MoC (molybdenum monocarbide) (No. 187), diffusion of interstitial ruthenium / r²SCAN (remark: not checked against measurements) / migration energy in the (001) plane: 1.02 eV / E_m (3D), upper bound: 2.86 eV / E_sol of Ru at the highest saddle point (μ_Ru = E_bulk): 10.08 eV
one K atom on free-standing monolayer 1H-WS2 with one S vacancy in the upper face / rev-vdW-DF2 on r2SCAN+rVV10 geometries (remark: the same calculation in r2SCAN+rVV10 missed its lab check) / E_sheet + E_free atom − E_sheet+atom at the most stable site: 2.31 eV / E_TS − E_free atom for penetration through the sheet: 8.54 eV / energy at the most stable site relative to an adatom on the pristine sheet: -1.13 eV / energy relative to an adatom on the pristine sheet at the transition state for passing through: 9.72 eV
amorphous 3:1:2 indium-gallium-zinc oxide, O atom (bonded to 2 In and 2 Zn at 1.93 to 2.19 Å), quenched sample no. 2, free of defects / LAK on r2SCAN geometries (remark: such values missed their lab check; a learned potential made the glass) / ¹⁷O quadrupolar coupling constant C_Q: -2.04 MHz
the aqueous cleavage of the Si-O bond of Si(OSiH3)(OH)F-OSiH3 (a cluster model of SiO2) by HF with H3O⁺, 3 further explicit waters, etchant at 1 mol/L, its parts already together, associative path / ωB97M-V/SMD//B3LYP-D4 (remark: this method missed its lab check) / reactant-complex free energy at 25 °C, referenced to the free reactants: 29.3 kJ mol⁻¹ / Gibbs free energy of the first transition state (Si-F bond formation and H transfer) relative to the separated reactants at 25 °C: 52.8 kJ mol⁻¹ / ΔG for forming the first intermediate, an adduct, from the separate reactants at 25 °C: 37.9 kJ mol⁻¹ / Gibbs free energy of the second transition state (H transfer) relative to the separated reactants at 25 °C: 41.8 kJ mol⁻¹ / Gibbs free energy of the second intermediate (adduct) relative to the separated reactants at 25 °C: 30.1 kJ mol⁻¹ / G_rel of the 3rd TS (Si-O bond-breaking step, T = 25 °C, zero at isolated reactants): 38.1 kJ mol⁻¹
diamond (carbon), oxygen at a substitutional site, lowest formation energy configuration for each q / r²SCAN / lowest principal value of the defect elastic dipole, q = +1, Fermi energy at the valence-band maximum (expansion positive): 0.8 eV / intermediate principal component of the defect elastic dipole in charge state +1, Fermi energy at the valence-band maximum, positive for a defect that expands the host: 0.8 eV / elastic dipole tensor, max. principal value (q = +1, E_F at VBM, > 0 for expansion): 22.4 eV
4H-carborundum, platinum incorporated on the silicon sublattice, 4H, Si(h) site, charge state -1, 3 unpaired electrons, free-carrier scattering neglected, defect concentration 1×10²⁰ cm⁻³, directionally averaged / HSE06 (partly with r2SCAN force constants) + T-matrix and Boltzmann transport (remark: the same calculation in r2SCAN missed its lab check on dopants that give free carriers; the defect's scattering is probably a little low; leaves out scattering by the defect's spin or reorientation; from a small supercell, whose images affect the defect strongly) / κ_ph at T = 200 K: 183 W m⁻¹ K⁻¹ / κ_ph at T = 400 K: 117 W m⁻¹ K⁻¹ / κ_ph at T = 600 K: 87.5 W m⁻¹ K⁻¹
Ru (P63/mmc), randomly placed Si atoms on Ru sites, 12.0 per 100 lattice sites, atoms at rest, averaged over directions / r2SCAN + Kubo-Greenwood on PBEsol geometries (remark: not checked against measurements) / residual (zero-temperature) resistivity: 74.1 micro-ohm cm / residual resistivity per unit defect concentration: 6.2 μΩ cm per % of sites
GaAs(100)-(2×2), ending in As dimers with one H each, etch step *AsH + HF(g) → F (on 2 Ga) + *AsH-H (HF splitting its H-F bond), 1.28 nm^2 surface supercell / r2SCAN+rVV10 / ZPE correction to E_a (from the adsorbed state): -0.10 eV / ΔZPE‡ (separated reactants → TS): -0.05 eV / ZPE correction to the adsorption energy before reaction: 0.04 eV / ΔE_ZPE for the reaction, from isolated reactants to product: -0.02 eV
transition state of the gas-phase ligand exchange Cu(acac)2 + AlH(CH3)2 → CuH(acac) + Al(acac)(CH3)2, doublet path, step 2 of 2; acac: acetylacetonate / ωB97X-D3(BJ) / abs(ν_imag): 75 1/cm / length of the extra copper-aluminum bond connecting the two reaction partners: 2.81 angstrom / Cu-Al Mayer bond order (extra bond between the reactants): 0.28 / total Hirshfeld charge of the reactant 1 fragment: 0.21 e / spin density summed over the first reactant's atoms: 0.86
transition state for diffusion of N into the stepped Ir(211) surface, between the most favorable site in the first 2.15 Å below the surface and the most favorable one 2.15–4.3 Å down, 1.4 N atoms/nm² / rev-vdW-DF2 / maximal displacement magnitude among host atoms: 0.36 angstrom / host strain energy E_strain: 2.01 eV
P + Y system (two neutral atoms in free space), energy: CM frame, scattering: classical, potential: repulsive part, state: lowest found / scalar-relativistic ωB97M-V (remark: not checked against measurements) / MTCS at 100 eV: 3.97 Å² / MTCS at 300 eV: 2.35 Å² / MTCS at 1000 eV: 1.11 Å² / MTCS at 3000 eV: 0.528 Å²
MoOCl4 adsorbate on a bare β-Mo2N(001) slab, adsorbed as the whole molecule, 0.69 per square nanometre / r2SCAN+rVV10 (remark: this method missed its lab check; the surface is metastable, as it has a lower form) / adsorption energy E_ads (negative = exothermic): -6.73 eV
(10-14) NiCl2, ligand transfer Cl* + Zn(C2H5)2 → C2H5* + ZnCl(C2H5), which hands C2H5 to a top Ni atom (originally bonded to 5 Cl), 1.44 nm^2 surface supercell / r2SCAN+rVV10 (remark: its electronic state is in doubt) / length of the newly formed C-Ni bond in the product: 1.93 angstrom
YAl3N4 (No. 8), hafnium incorporated on the aluminum sublattice, atomically ordered alloy, substitution at the 2a Wyckoff site, 4 neighbouring N atoms, average site–N distance 1.95 Å / DD-RSH-CAM (remark: a further charge may be stable; this method missed its lab check) / upper limit of the stable charge-state range: 1 e / lowest stable net charge: 0.00 e
fluorinated (001)-oriented m-ZrO2 slab with 7.5 bridge-bonded F atoms per nm², surface F atom (bonded to 2 Zr; 0.6 Å below the surface's top heavy atom; one of 4 alike) / PBEsol ΔSCF on r2SCAN+rVV10 geometries (remark: its lab check passed, but had no case like this) / E_B(F 1s) (E_vac = 0, calibrated to one experimental line): 691.03 eV
amorphous ternary oxide containing indium and gallium in a mole ratio of 1 to 5, O atom (neighbours Ga at 1.82 Å (which has 4 O), Ga at 1.88 Å (4 O), Ga at 2.04 Å (4 O); 2.3 Å from the defect) at an O vacancy (charge 0; the missing O was bonded to 3 Ga; nearest metals Ga at 1.5 Å, Ga at 1.6 Å, Ga at 2.2 Å, Ga at 3.5 Å and Ga at 3.9 Å) / r²SCAN (remark: such values missed their lab check; a learned potential made the glass; the sign means little, as η is near 1) / ¹⁷O quadrupolar coupling constant C_Q: -5.08 MHz / electric-field-gradient (EFG) asymmetry η: 0.98
gas-phase reaction WCl6 → WCl5 + Cl / CCSD(T)//PBE0-D3(BJ) (remark: spin-orbit coupling is treated only roughly) / bond dissociation energy at 298 K (as an enthalpy): 196.3 kJ mol⁻¹
single Co adatom on I-covered Cu(100) (θ_I = 0.25 ML) / r2SCAN+rVV10 (remark: the added element's arrangement is assumed) / shortest interatomic distance to Cu at the equilibrium adsorption site (lowest in energy): 2.45 angstrom / height h at the preferred adsorption site, above the top atom of the clean surface: -0.41 angstrom / Bader charge in the most favourable adsorption site: 0.36 e / absolute Hirshfeld spin moment of the adatom at its most stable site: 1.93 μB
rutile TiO2 with 2 Y for Ti and 1 Mo for Ti in 8 formula units, lowest arrangement found, stress-free, space group Imm2, the ideal rutile cell's axes a ≤ b / LDA (remark: the same calculation in PBEsol on the r2SCAN+rVV10 structure missed its lab check) / ion-clamped dielectric constant in the a direction: 5.50 / ion-clamped dielectric constant along b: 5.50 / ε_∞ along c: 6.09
aqueous-phase Si–C bond cleavage by H2O in a Si(OSiH3)2(OH)-CH3 cluster model of low-k organosilicate glass, associative reaction in pure water with 3 more waters included explicitly / PBE0-D3(BJ)/SMD//B3LYP-D4 (remark: this method missed its lab check) / Gibbs free energy of activation ΔG‡ at 25 °C for the greatest climb from the reactants or any previously reached minimum: 199.6 kJ mol⁻¹ / log10 of the per-bond transition state theory rate in s⁻¹ at 25 °C in pure H2O: -22.2
gaseous NbO2, name: niobium dioxide / ωB97M-V//ωB97X-D3(BJ) / cation relaxation energy (E_relaxed − E_neutral geometry): -0.11 eV
gaseous WF3Cl3, name: trichlorotrifluorotungsten / ωB97X-D3(BJ) / distance from the tungsten centre to a ligand fluorine atom: 1.838 angstrom / shortest central atom–ligand distance d(W–Cl): 2.259 angstrom / longest W–Cl distance from the central atom to a ligand: 2.271 angstrom / smallest angle between two W–Cl bonds at the same W atom: 91 degrees / largest angle subtended at W by two Cl atoms: 177 degrees / smallest Cl–W–F bond angle: 88 degrees
zinc-blende boron monophosphide (No. 216), zirconium incorporated on the boron sublattice, 1×10²⁰ cm⁻³ defects in the +1 charge state, Zr displaced from the lattice site on relaxation, without phonon–carrier scattering / PBEsol (partly with r2SCAN force constants) + T-matrix and Boltzmann transport (remark: the same calculation in r2SCAN missed its lab check on dopants that give free carriers; from a small supercell, whose images affect the defect strongly) / reduction in lattice thermal conductivity at 300 K: 76 % / defect contribution to the thermal resistivity at 300 K: 6.3 m K/kW
the gas-phase reaction Rh(MeCp)(C4H6) → Rh(C4H6) + MeCp, C4H6: butadiene / a collision-limit estimate on ωB97M(2)//PBE0-D3(BJ) (remark: not checked against measurements; far from the other functionals) / upper-limit estimate of log10(k_∞ / s⁻¹) at T = 200 °C: -30.9 / upper-limit estimate of log10(k_∞ / s⁻¹) at T = 300 °C: -21.8 / upper-limit estimate of log10(k_∞ / s⁻¹) at T = 400 °C: -15.4
the reaction 12/13 Al3Ta(s) + AlH3(N(CH3)3)(g) → 9/13 Al4C3(s) + AlN(s) + 12/13 TaC(s) + 6 H2(g) / r2SCAN+rVV10//rev-vdW-DF2 (remark: this method missed its lab check, putting depositions too far uphill) / ΔE_el for the reaction: -2.88 eV / reaction free energy at 200 °C with each gas at 1 bar: -6.49 eV / reaction free energy at 300 °C with each gas at 1 bar: -7.02 eV / reaction free energy at 400 °C with each gas at 1 bar: -7.57 eV
bare tungsten(110), reaction PC4H11O3* → PC4H10O2* + HO* at a full inhibitor layer of butylphosphonic acid (bound by BuPO3H2 → PC4H10O3* + ½ H2; 5.4 per nm²), simulation cell cross-section 1.48 nm² / transition-state theory on r2SCAN+rVV10 (remark: this method missed its lab check on layers' densities and losses; an unconfirmed saddle; faster ways of decomposing weren't searched; other bonds change too; the initial surface has a lower form; the product can fall back, so it assumes a further step that takes 1 s; the products may lie far above their lowest places; with estimated vibrations) / log10 of the net rate per site in s⁻¹ at 150 °C, for this reaction in the absence of competing ones: 0.9 / log10 of the net rate per site in s⁻¹ at 250 °C, for this reaction in the absence of competing ones: 0.8 / log10 of the net rate per site in s⁻¹ at 350 °C, for this reaction in the absence of competing ones: 0.7 / log10 of the net rate per site in s⁻¹ at 450 °C, for this reaction in the absence of competing ones: 0.6
gaseous SiMe2(nBu), name: butyldimethylsilicon / CCSD(T)//ωB97X-D3(BJ) / EA_adiab: 1.01 eV
2H-filled V_O in a-InGaZnO4 (cooled at 270 K/ps), mean over sites, Fermi level at the conduction band minimum, against ½O2 and ½H2 / HSE06 (relaxed in HSE06) (remark: a learned potential made the glass; not checked against measurements) / E_f (q = +2): 2.66 eV / E_f (q = 0): 3.62 eV
oxidative attack of CH3C(O)OOH on the Si–H bond of the SiGe model cluster Si(GeH3)2(SiH3)-H in aqueous solution, 3 additional explicit water molecules, 1 M etchant, single-step oxidation / ωB97M-V/SMD//B3LYP-D4 (remark: this method missed its lab check) / E_elec(RC) rel. to isolated reactants: -32.9 kJ mol⁻¹ / electronic energy of the product complex relative to the isolated reactants: -446.3 kJ mol⁻¹
MoF6/Mo(110), clean surface, adsorbed as the whole molecule, 0.89 per square nanometre / rev-vdW-DF2 (remark: the same calculation in r2SCAN+rVV10 missed its lab check; at best metastable, as a reacted form is lower in r2SCAN+rVV10) / adsorption energy E_ads (negative = exothermic): -2.53 eV
gaseous WO, name: tungsten monoxide / CCSD(T)//ωB97X-D3(BJ) (remark: not checked against measurements; includes a large, rough spin-orbit shift; a ground state's spin is unsure) / vertical EA: 0.81 eV / EA_adiab: 0.93 eV
silicon (space group Fd-3m) with a substitutional tellurium concentration of 1.5×10²¹ atoms/cm³ (3.12 at.%), neutral dopants in a periodic supercell, undoped r2SCAN lattice parameters, without SOC / r²SCAN (remark: the same calculation in HSE06 missed its lab check; the mass is rough, as the band is strongly mixed) / electron effective mass from the plasma frequency: 0.382 m_e / unscreened plasma frequency: 3.34 eV